Compound, Symmetry, Theory, Mean distance from the Pd site to its 12 nearest neighbours [Å]
Ti4PdNi3Si4, Pm, r2SCAN, 2.689
MnFe4Pt2Pd3, "Pm, monoclinic", PBE, 2.717